Simulation summary

cubic TiRhSr$_2$O$_6$ (Fm$\bar{3}$m); r2SCAN meta-GGA; colour CIELAB (L*): 52; colour CIELAB (a*): 1; colour CIELAB (b*): -8; colour CIELAB (C*): 8
trigonal GdLaCs$_2$S$_4$ (P$\bar{3}$m1); r2SCAN+rVV10; energy of formation: -2.2 eV/atom
orthorhombic Pb$_2$LiSbSe$_4$ (Imma); r2SCAN+rVV10; interband ε2 (0.5 eV): 4.1; interband ε2 (0.75 eV): 6.5; interband ε2 (1 eV): 10; interband ε2 (1.25 eV): 15; interband ε2 (1.5 eV): 18; interband ε2 (2 eV): 27
orthorhombic PtRu$_2$Sc$_8$ (Imm2); r2SCAN meta-GGA; colour CIELAB (L*): 75; colour CIELAB (a*): 1; colour CIELAB (b*): 2; colour CIELAB (C*): 2
monoclinic Fe$_2$CuCsBr$_8$ (C2/m); r2SCAN+U+rVV10; net moment: 0.0 μB/atom
monoclinic magnesium iodate (Mg(IO$_3$)$_2$) (P2$_1$); r2SCAN + SOC; valence spin splitting: 12 meV; conduction spin splitting: 200 meV; conduction spin splitting coefficient α: 1.0 eV Å
monoclinic Zr$_2$MnTl$_2$Se$_6$ (C2/m); r2SCAN+rVV10; computed band gap: 0.9 eV
cubic NiCoV$_6$ (Pm$\bar{3}$); r2SCAN meta-GGA; interband ε2 (3 eV): 18; interband ε2 (5 eV): 9.8